Calculated properties

Task: estimate the r2SCAN result for TaWCo3Cu (space group R3m, No. 160).
Answer: formation energy 0.03 eV per atom

Task: estimate the r2SCAN-L result for Sr4Ir4Ga2PbGe (space group I4mm, No. 107) (remark: doubtful: it includes the strain energy of another functional's geometry).
Answer: formation energy -0.51 eV per atom